Simulation summary

crystal  space group  system  method  remark  substitutional energy [eV]
NiCuAl3  P3m1  Cd substituting for Al (next to 6 Al, 2 Cu and 3 Ni), 1 in 18  revPBE  doubtful: it includes the strain energy of another functional's geometry  0.89
ordered Ge0.0625Si0.9375  Amm2  phosphorus substituting for silicon (P_Si) (site 4 of 8), site fraction 1/30  PET-OMat-S (machine-learned potential)  -  0.11
GaAlN2  R3m  P substituting for N (next to 1 Al and 3 Ga), 1 in 14  PBE  -  2.54
HfZrTi2Si4  P-1  In substituting for Si (next to 1 Hf, 2 Si, 4 Ti and 2 Zr), 1 in 16  PET-OMat-S (machine-learned potential)  -  1.90